DFT results

1. AlSb (F-43m), Ge on Al's site, charge -1, Ge relaxed off the site, like an interstitial beside a vacancy, no free-carrier scattering: PBEsol (partly with r2SCAN force constants) + T-matrix and Boltzmann transport (remark: the same calculation in r2SCAN missed its lab check on dopants that give free carriers; the defect's scattering is probably a little low; from a small supercell, whose images affect the defect strongly) number density of defects degrading the 300 K lattice thermal conductivity by 10% 2.8e+18 per cm³, number density of defects degrading the 300 K lattice thermal conductivity by 50% 4.5e+19 per cm³
2. 4H-SiC, Au_i, polytype 4H, defect charge +1, excl. free-carrier scattering, directional avg.: r2SCAN + T-matrix and Boltzmann transport (remark: this method missed its lab check on dopants that give free carriers; the defect's scattering is probably a little low; rough, as a distortion around the defect is nearly unstable; its structure depends on the supercell's size) number density of defects degrading the 300 K lattice thermal conductivity by 10% 1.3e+18 per cm³, number density of defects degrading the 300 K lattice thermal conductivity by 50% 2.2e+19 per cm³
3. diamond-cubic Ge, Cr_Ge, charge-neutral, N↑ − N↓ = 2: HSE06 (partly with r2SCAN force constants) + T-matrix and Boltzmann transport (remark: the same calculation in r2SCAN missed its lab check; leaves out scattering by the defect's spin or reorientation; from a small supercell, whose images affect the defect strongly) number density of defects degrading the 300 K lattice thermal conductivity by 10% 7.7e+18 per cm³, number density of defects degrading the 300 K lattice thermal conductivity by 50% 1.6e+20 per cm³
4. cubic InAs (F-43m, #216), Sn_As, +1 charge state with 2 unpaired e⁻, excluding scattering by free carriers: PBEsol (partly with r2SCAN force constants) + T-matrix and Boltzmann transport (remark: the same calculation in r2SCAN missed its lab check on dopants that give free carriers; the defect's scattering is probably a little low; leaves out scattering by the defect's spin or reorientation; rough, as its electronic state depends on the k-points; the host's gap nearly or wholly closes in this functional) number density of defects degrading the 300 K lattice thermal conductivity by 10% 6.2e+18 per cm³, number density of defects degrading the 300 K lattice thermal conductivity by 50% 1.3e+20 per cm³
5. beta-Ga2O3 (C2/m, #12), As_i, charge state +5, free-carrier scattering neglected, directionally averaged: PBEsol (partly with r2SCAN force constants) + T-matrix and Boltzmann transport (remark: the same calculation in r2SCAN missed its lab check on dopants that give free carriers; the defect's scattering is probably a little low) number density of defects degrading the 300 K lattice thermal conductivity by 10% 1.1e+19 per cm³, number density of defects degrading the 300 K lattice thermal conductivity by 50% 1.9e+20 per cm³
6. zinc-blende InP (F-43m, #216), C_In, q = -1, C relaxed off-site, no electron–phonon scattering: PBEsol (partly with r2SCAN force constants) + T-matrix and Boltzmann transport (remark: the same calculation in r2SCAN missed its lab check on dopants that give free carriers; the defect's scattering is probably a little low; rough, as its electronic state depends on the k-points; the force constants are rough) number density of defects degrading the 300 K lattice thermal conductivity by 10% 1.7e+18 per cm³, number density of defects degrading the 300 K lattice thermal conductivity by 50% 2.7e+19 per cm³
7. α-Al2O3 (R-3c, #167), Fe_i, zero charge, 2 unpaired e⁻, directional avg.: r2SCAN + T-matrix and Boltzmann transport (remark: this method missed its lab check; leaves out scattering by the defect's spin or reorientation; may not be converged in the phonon mesh) number density of defects degrading the 300 K lattice thermal conductivity by 10% 1.5e+19 per cm³, number density of defects degrading the 300 K lattice thermal conductivity by 50% 2.4e+20 per cm³
8. ZnInGaO4 (R3m, #160), O vacancy, ordered cell, site: O (nearest neighbors 1 Ga, 3 Zn), charge state: +2, carrier scattering excluded, directional avg.: HSE06 (partly with r2SCAN force constants) + T-matrix and Boltzmann transport (remark: the same calculation in r2SCAN missed its lab check on dopants that give free carriers; the defect's scattering is probably a little low; the real, disordered material conducts heat much less well; a lower structure may have been missed; this charge state may not be the stable one) number density of defects degrading the 300 K lattice thermal conductivity by 50% 5.5e+20 per cm³
9. m-HfO2, As_Hf, charge state +1, free-carrier scattering neglected, directionally averaged: HSE06 (partly with r2SCAN force constants) + T-matrix and Boltzmann transport (remark: the same calculation in r2SCAN missed its lab check on dopants that give free carriers; the defect's scattering is probably a little low; the host's anharmonic force constants fit less well than usual) number density of defects degrading the 300 K lattice thermal conductivity by 10% 5.7e+19 per cm³, number density of defects degrading the 300 K lattice thermal conductivity by 50% 9.5e+20 per cm³